At the r2SCAN meta-GGA level, tetragonal VW2B2 (P4/mbm) shows an interband ε_2 at 0.5 eV of 98, an interband ε_2 at 0.75 eV of 56, an interband ε_2 at 1 eV of 35, an interband ε_2 at 1.25 eV of 37, an interband ε_2 at 1.5 eV of 30 and an interband ε_2 at 2 eV of 25.
According to r2SCAN meta-GGA, Heusler Ni2NbSn has an interband ε_2 at 3 eV of 33 and an interband ε_2 at 5 eV of 11.
At the r2SCAN+rVV10 level, tetragonal YZrBi (P4/nmm) shows an interband ε_2 at 3 eV of 13 and an interband ε_2 at 5 eV of 9.2.
According to r2SCAN meta-GGA, tetragonal Y2Pd2Pt4P (I4/mmm) has an interband ε_2 at 0.5 eV of 87, an interband ε_2 at 0.75 eV of 46, an interband ε_2 at 1 eV of 27, an interband ε_2 at 1.25 eV of 16, an interband ε_2 at 1.5 eV of 15 and an interband ε_2 at 2 eV of 15.
According to r2SCAN meta-GGA, tetragonal Sc3RuPt2 (P4/mmm) has an interband ε_2 at 3 eV of 9.6 and an interband ε_2 at 5 eV of 14.
At the r2SCAN meta-GGA level, tetragonal La2Pd4GaAl3 (P-4m2) shows an interband ε_2 at 3 eV of 5.4 and an interband ε_2 at 5 eV of 6.1.
According to r2SCAN meta-GGA, orthorhombic AgAl4 (Immm) has an interband ε_2 at 0.5 eV of 105, an interband ε_2 at 0.75 eV of 69, an interband ε_2 at 1 eV of 44, an interband ε_2 at 1.25 eV of 26, an interband ε_2 at 1.5 eV of 21 and an interband ε_2 at 2 eV of 26.
According to r2SCAN meta-GGA, orthorhombic Ba3Sn5 (Cmcm) has an interband ε_2 at 3 eV of 13 and an interband ε_2 at 5 eV of 5.7.